transition-state theory on optB88-vdW//r2SCAN+rVV10 run on OH-terminated amorphous Al₂O₃ (7.2 OH nm⁻²), reaction O-[C3H9Si]* + AlMe3 → O-AlMe2* + [C3H9Si]Me (AlMe3 = trimethylaluminium) at a full inhibitor layer of (dimethylamino)trimethylsilane (bound by SiMe3(NMe2) + H* → SiC3H9* + C2H7N; 2.7 per nm²), 1.11 nm² surface unit cell, gas-phase pressure of 10 Pa (remark: not checked against measurements; one patch of a glass that a learned potential made; the slab has a lower form; with estimated vibrations) finished: log10 of the forward rate constant from the adsorbed state (s⁻¹) at 250 °C = -0.6
transition-state theory on ωB97M-V//r2SCAN+rVV10 run on hydroxylated m-ZrO₂(1̄11) slab carrying 4.5 bridging OH per nm², reaction Ru(tmm)(CO)3 → Ru(tmm)(CO)2* + CO (Ru(tmm)(CO)3 = tricarbonyl(trimethylenemethane)ruthenium) at a full inhibitor layer of aniline (bound by aniline + OH* → C6H6N* + H2O; 2.3 per nm²), 1.33 nm² surface unit cell, gas-phase pressure of 10 Pa (remark: not checked against measurements; with estimated vibrations) finished: log10 of the forward rate constant from the adsorbed state (s⁻¹) at 250 °C = -9.1
transition-state theory on optB88-vdW//r2SCAN+rVV10 run on OH-terminated amorphous TiO₂ (4.1 OH nm⁻²), reaction O-[C4H12NSi]* + TiCl4 → O-TiCl3* + [C4H12NSi]Cl* at a full inhibitor layer of bis(dimethylamino)dimethylsilane (bound by SiMe2(NMe2)2 + H* → SiC4H12N* + C2H7N; 2.0 per nm²), less one molecule per cell,, 1.46 nm² surface unit cell, gas-phase pressure of 10 Pa (remark: not checked against measurements; one patch of a glass that a learned potential made; with estimated vibrations) finished: log10 of the forward rate constant from the adsorbed state (s⁻¹) at 250 °C = 3.1
transition-state theory on rev-vdW-DF2//r2SCAN+rVV10 run on amorphous HfO2 with 6.7 OH per nm², reaction AsH3 → AsH2* + H*, 1.19 nm² cell, gas at 10 Pa (remark: this method missed its lab check on sticking probabilities; one patch of a glass that a learned potential made; with estimated vibrations) finished: log10 of the forward rate constant from the adsorbed state (s⁻¹) at 250 °C = -6.3
transition-state theory on rev-vdW-DF2//r2SCAN+rVV10 run on wurtzite-type CoO(0001) surface with a bridging OH coverage of 5.7 nm⁻² (model of the native oxide of Co), reaction [C2H3O2]* + MoO2Cl2 → Cl* + [C2H3O2]MoO2Cl* at a full inhibitor layer of acetic acid (bound by AcOH + OH* → C2H3O2* + H2O; 5.7 per nm²), 1.40 nm² surface unit cell, gas-phase pressure of 10 Pa (remark: not checked against measurements; from a constrained structure, not a true saddle; its electronic state is in doubt; this method nearly closes the oxide's gap; with estimated vibrations) finished: log10 of the forward rate constant from the adsorbed state (s⁻¹) at 400 °C = 11.5, base-10 logarithm of the per-site forward rate in s⁻¹ at 400 °C, assuming no reverse reaction = 0.9
transition-state theory on optB88-vdW//r2SCAN+rVV10 run on amorphous Si3N4 with 4.3 NH2 and 4.3 NH per nm², reaction [C2F3O2]* + MoO2Cl2 → Cl* + [C2F3O2]MoO2Cl at a full inhibitor layer of CF3COOH (bound by CF3COOH + NH2* → C2O2F3* + NH3; 3.4 per nm²), less one molecule per cell,, 1.16 nm² cell, gas at 10 Pa (remark: not checked against measurements; its edge-sharing tetrahedra may be unusually reactive; one patch of a glass that a learned potential made; the slab has a lower form; with estimated vibrations) finished: log10 of the forward rate constant from the adsorbed state (s⁻¹) at 400 °C = -1.9
transition-state theory on optB88-vdW//r2SCAN+rVV10 run on 2×1-reconstructed Si(100) with both atoms of each dimer terminated by one H apiece, reaction Si-H* + Mo(NMe2)4 → Si-NMe2* + MoH(NMe2)3 (Mo(NMe2)4 = tetrakis(dimethylamido)molybdenum), 1.18 nm² surface unit cell, gas-phase pressure of 10 Pa (remark: r2SCAN+rVV10 missed its lab check on sticking probabilities; an electron probably moves on adsorption; from a constrained structure, not a true saddle; with estimated vibrations) finished: log10 of the forward rate constant from the adsorbed state (s⁻¹) at 250 °C = 4.0
transition-state theory on optB88-vdW//r2SCAN+rVV10 run on pristine Cu(111), reaction [C4H8S]H* + RuO4 → [C4H8S]ORuO2(OH)* at a full inhibitor layer of butanethiol (bound by BuSH → C4H9S* + ½ H2; 6.1 per nm²), 1.48 nm² surface unit cell, gas-phase pressure of 10 Pa (remark: not checked against measurements; an unconfirmed saddle; the adsorbed precursor is ionized, so this holds only at about one per cell; with estimated vibrations) finished: log10 of the forward rate constant from the adsorbed state (s⁻¹) at 250 °C = 0.2
transition-state theory on ωB97M-V//r2SCAN+rVV10 run on amorphous Ta2O5 with 4.7 OH per nm², reaction Hf(NMe2)4 → HfC8H24N4(H2)* (in which the surface's O-H bond parts, with what it took from the surface in brackets; Hf(NMe2)4 = tetrakis(dimethylamido)hafnium) at a full inhibitor layer of trimethoxy(propyl)silane (bound by Si(nPr)(OMe)3 + H* → SiC5H13O2* + CH4O; 1.6 per nm²), 1.27 nm² cell, gas at 10 Pa (remark: not checked against measurements; from a constrained structure, not a true saddle; one patch of a glass that a learned potential made; the slab has a lower form; the top may be a constrained point on the way into the layer; with estimated vibrations) finished: log10 of the forward rate constant from the adsorbed state (s⁻¹) at 250 °C = -0.4
transition-state theory on rev-vdW-DF2//r2SCAN+rVV10 run on clean (100) surface of TiN, reaction TiCl4 → TiCl4* (between the inhibitors) at a full inhibitor layer of acetylacetone (enol) (bound by Hacac → C5H7O2* + ½ H2; 3.4 per nm²), less one molecule per cell,, 1.78 nm² surface unit cell, gas-phase pressure of 10 Pa (remark: not checked against measurements; from a constrained structure, not a true saddle; the adsorbed precursor is ionized, so this holds only at about one per cell; the top may be a constrained point on the way into the layer; with estimated vibrations) finished: log10 of the forward rate constant from the adsorbed state (s⁻¹) at 250 °C = 9.4
transition-state theory on optB88-vdW//r2SCAN+rVV10 run on OH-terminated amorphous SiO₂ (4.1 OH nm⁻²), reaction O-H* + MoO2Cl2 → O-MoO2Cl* + HCl at a full inhibitor layer of butylphosphonic acid (bound by BuPO3H2 + OH* → PC4H10O3* + H2O; 3.4 per nm²), less one molecule per cell,, 1.45 nm² surface unit cell, gas-phase pressure of 10 Pa (remark: not checked against measurements; an unconfirmed saddle; one patch of a glass that a learned potential made; the slab has a lower form; with estimated vibrations) finished: log10 of the forward rate constant from the adsorbed state (s⁻¹) at 400 °C = 4.9
transition-state theory on rev-vdW-DF2//r2SCAN+rVV10 run on bare Mo(110), reaction MoOCl4 → MoOCl3* + Cl* at a full inhibitor layer of bis(dimethylamino)dimethylsilane (bound by SiMe2(NMe2)2 → SiC6H17N2* + ½ H2; 2.0 per nm²), less one molecule per cell,, 1.54 nm² cell, gas at 10 Pa (remark: not checked against measurements; with estimated vibrations) finished: log10 of the forward rate constant from the adsorbed state (s⁻¹) at 400 °C = 12.4
transition-state theory on rev-vdW-DF2//r2SCAN+rVV10 run on bare W(110), reaction [S]* + HfCpCl3 → Cl* + [S]Hf(C5H5)Cl2* (HfCpCl3 = trichloro(cyclopentadienyl)hafnium) at a full inhibitor layer of butanethiol (bound by BuSH → C4H9* + S* + ½ H2; 2.7 per nm²), 1.48 nm² cell, gas at 10 Pa (remark: not checked against measurements; an unconfirmed saddle; the top may be a constrained point on the way into the layer; with estimated vibrations) finished: log10 of the forward rate constant from the adsorbed state (s⁻¹) at 250 °C = 4.5
transition-state theory on rev-vdW-DF2//r2SCAN+rVV10 run on bare C54-TiSi2(001), reaction Ru(cymene)(chd) → Ru(chd)* + cymene* (Ru(cymene)(chd) = (1,3-cyclohexadiene)(p-cymene)ruthenium), 1.57 nm² cell, gas at 10 Pa (remark: this method missed its lab check on sticking probabilities; a higher saddle may lie on the way; a lower path may exist; its electronic state is in doubt; other bonds change too; the adsorbed molecule has a nearly broken bond; the saddle covers only part of the step; the saddle may be that of another motion; the slab has a lower form; with estimated vibrations) finished: log10 of the forward rate constant from the adsorbed state (s⁻¹) at 250 °C = 5.9
transition-state theory on HSE06-D3(BJ)//r2SCAN+rVV10 run on amorphous WO3 with 4.1 OH per nm² (a model of tungsten's native oxide), reaction Ru(dmpd)2 → C14H21Ru* + H* (by C-H scission; Ru(dmpd)2 = bis(2,4-dimethylpentadienyl)ruthenium), 1.46 nm² cell, gas at 10 Pa (remark: r2SCAN+rVV10 missed its lab check on sticking probabilities; a higher saddle may lie on the way; an unconfirmed saddle; an upper limit; one patch of a glass that a learned potential made; with estimated vibrations) finished: log10 of the forward rate constant from the adsorbed state (s⁻¹) at 250 °C = -5.1
transition-state theory on optB88-vdW//r2SCAN+rVV10 run on pristine Ru(0001), reaction [C4H10O3P]H* + Ru(EtCp)2 → [C4H10O3P]Ru(EtCp)* + EtCpH (Ru(EtCp)2 = bis(ethylcyclopentadienyl)ruthenium) at a full inhibitor layer of butylphosphonic acid (bound by BuPO3H2 → PC4H10O3* + ½ H2; 5.7 per nm²), less one molecule per cell,, 1.57 nm² surface unit cell, gas-phase pressure of 10 Pa (remark: not checked against measurements; from a constrained structure, not a true saddle; the reference layer relaxed to a lower form; with estimated vibrations) finished: log10 of the forward rate constant from the adsorbed state (s⁻¹) at 250 °C = -22.3
transition-state theory on rev-vdW-DF2//r2SCAN+rVV10 run on amorphous Si2N2O with 1.7 NH2, 3.4 OH and 3.4 NH per nm², reaction N-H* + SiH4 → N-SiH3* + H2, 1.18 nm² cell, gas at 10 Pa (remark: this method missed its lab check on sticking probabilities; its edge-sharing tetrahedra may be unusually reactive; one patch of a glass that a learned potential made; the slab has a lower form; with estimated vibrations) finished: log10 of the forward rate constant from the adsorbed state (s⁻¹) at 250 °C = -2.3
transition-state theory on rev-vdW-DF2//r2SCAN+rVV10 run on OH-terminated amorphous InGaZnO₄ (6.9 OH nm⁻²), reaction O-[C3H9Si]* + Ru(EtCp)2 → O-Ru(EtCp)* + [C3H9Si]EtCp (Ru(EtCp)2 = bis(ethylcyclopentadienyl)ruthenium) at a full inhibitor layer of (dimethylamino)trimethylsilane (bound by SiMe3(NMe2) + H* → SiC3H9* + C2H7N; 3.4 per nm²), less one molecule per cell,, 1.16 nm² surface unit cell, gas-phase pressure of 10 Pa (remark: not checked against measurements; from a constrained structure, not a true saddle; one patch of a glass that a learned potential made; the slab has a lower form; with estimated vibrations) finished: log10 of the forward rate constant from the adsorbed state (s⁻¹) at 250 °C = -41.7
transition-state theory on optB88-vdW//r2SCAN+rVV10 run on OH-covered Cu₂O(100) (5.6 bridging OH per nm²), a model for native Cu oxide, reaction Ru(tmm)(CO)3 → Ru(tmm)(CO)2* + CO (Ru(tmm)(CO)3 = tricarbonyl(trimethylenemethane)ruthenium) at a full inhibitor layer of acetylacetone (enol) (bound by Hacac + OH* → C5H7O2* + H2O; 2.8 per nm²), 1.43 nm² surface unit cell, gas-phase pressure of 10 Pa (remark: not checked against measurements; a higher saddle may lie on the way; from a constrained structure, not a true saddle; the constraint may raise the top; with estimated vibrations) finished: log10 of the forward rate constant from the adsorbed state (s⁻¹) at 250 °C = -18.1